Within DFT (PBEsol), La2CuSi (space group Pmm2, no. 25) is found to have a density of states within about 0.2 eV of the Fermi level of 0.768 states/eV per atom, a mean Fermi velocity of 2.496 10⁵ m/s, a Drude plasma energy (mean over directions) of 2.698 eV and a resistivity times mean free path, ρλ (mean over directions) of 19.97 10⁻¹⁶ Ω m².
Pt4NiAu (space group P4/mmm) was studied in DFT (PBEsol), where its density of states within about 0.2 eV of the Fermi level equals 1.267 states/eV per atom, its spin polarisation near the Fermi level equals -9.47 %, its shear modulus (Hill average) equals 67.77 GPa, its Young's modulus (Hill average) equals 186.6 GPa, its elastic constant C11 equals 384.3 GPa and its elastic constant C12 equals 174.6 GPa.
WPt2Ni (space group I4/mmm, no. 139) was studied in HISS, where its density of states within about 0.2 eV of the Fermi level equals 0.404 states/eV per atom and its mean Fermi velocity equals 4.943 10⁵ m/s.
ZrZnAl2 (space group P4/mmm, no. 123) was studied in HISS, where its density of states within about 0.2 eV of the Fermi level equals 0.195 states/eV per atom.
Within HSE06 hybrid DFT, V5Mo (space group Cmmm, no. 65) is found to have a density of states within about 0.2 eV of the Fermi level of 1.013 states/eV per atom.
VTe2 (space group P-3m1, no. 164) was studied in rVV10, where its density of states within about 0.2 eV of the Fermi level equals 0.879 states/eV per atom, its mean Fermi velocity equals 1.849 10⁵ m/s, its spin polarisation near the Fermi level equals 73.74 % and its largest spin moment on one atom equals 1.359 μB.
Within mBEEF, HfTiCu (space group I4mm, no. 107) (+3% uniaxial strain along [100]) is found to have a density of states within about 0.2 eV of the Fermi level of 0.557 states/eV per atom, a mean Fermi velocity of 3.374 10⁵ m/s, an energy relative to the unstrained cell of 4.227 meV/atom and a uniaxial stress, positive in tension of 3.367 GPa.
Within AM05, Ta2MoCO2 (space group Pm, no. 6) is found to have a density of states within about 0.2 eV of the Fermi level of 0.511 states/eV per atom.